When a Si dangling bond (backed by three Si, a centre of the Pb family) with added Cl near the interface of SiO2 on fully strained Si0.75Ge0.25(110) (a∥ = a_Si) (0.8 Å from interface 2 on the Si0.75Ge0.25 side) is calculated with r²SCAN (remark: one site in one model; shallow levels aren't counted; a lower structure may be missing), the stable charge across the gap of Si0.75Ge0.25 is 0.00 e.